DFT results

* Li₂ThTl₂S₄ (lithium thorium thallium sulfide) (space group C2/m), Bi_{S} defect (next to 1 Li), site fraction 1/16: GAM (remark: doubtful: it includes the strain energy of another functional's geometry) substitution energy E_sub 3.4 eV
* BaPd6Sb4 (space group P-6m2), As substituting for Sb (9-fold site), 1 in 12: r2SCAN N(E) within ~0.4 eV of EF 0.469 states/eV per atom
* MgLaSn intermetallic (space group Fmmm): r2SCAN bulk modulus B0 53 GPa
* CaPtPdIn (space group F-43m), (110) surface, 7.1 Å film: HSE06 computed VBM–CBM gap 0.0 eV